Simulation summary

r2SCAN+rVV10 gives the ligand transfer F* + SiI4 → I* + SiFI3, which hands I to a top La atom (originally bonded to 9 F) on LaF3(0001) slab (cell area 1.33 nm²) (remark: other bonds change too) a length of the new I-La bond in the product of 3.45 Å.